Calculated properties

Compound  Symmetry  Case  Theory  Computed energy gap [eV]
MoVSi  Pnma  -  r²SCAN  0.0
CsCuSe  P63/mmc  with the lattice vectors of TlCuSe  r²SCANh  1.7
ZrNbZn6  Amm2  -  HISS  0.0
Sn6H16O4P2  P-1  -  HSE06+D3  3.6
IrAl2  Fm-3m  +2% uniaxial strain along [111], other dimensions held  r²SCAN-L  0.0
LiScPb2O6  P-31m  -  GGA-PBEsol  1.5
Ca2Pt4AgSb3  P-4m2  -  HSE  0.0
SbGa3P2As2  R3m  -  HSE  0.0
Ti3TaC3  Cmcm  -  HSEsol+SOC  0.0
Mg3HfRh8  P3m1  -  HSE  0.0
ScInGaAlSe6  R3  -  HSE  1.9
Mg4Pd2GaAl  P-6m2  -  HSEsol  0.0
Si2C3  C2/m  +1% [100] uniaxial strain  B1WC  2.0
Zr2SiGeO8  I-4m2  -  ωB97X  11.9
CaMg5Se6  C2/m  (100)-plane biaxial strain: +0.8%  HSE  2.9
Ca2AuCu4As3  P-4m2  -  LAK  0.0
Sr2Sn2Bi  Cmmm  -  GGA-PBEsol  0.0
CoGeF4  Pmn21  -  HSE  4.8
Na2VS2F  C2/m  shear strain of +1.12% between the [010] and [100] directions  GGA-PBEsol  0.0
Ag2Bi2ZrO4Se2  I4/mmm  (001)-plane biaxial strain: -1.5%  r²SCAN  1.0
Sr2LaNbO6  C2/m  -  HSE  4.7
Zr4Co3NiSi4  I-42m  (001)-plane biaxial strain: +1%  GGA-PBEsol  0.0
C16H20S2  P-1  under 4 GPa pressure  r²SCAN+D3(BJ)-ATM  2.5
Ta2WGe2  P4/mbm  -  HSE  0.0